Computed values

## In6BiSb2Se3 in C2/m, no. 12
PET-MAD-S 1.6 (machine-learned potential) results
remark: doubtful: the cell and its end members may not have kept one structure
energy of mixing from In2SbSe and In2BiSe in the P4/mmm structure: 0.028 meV/atom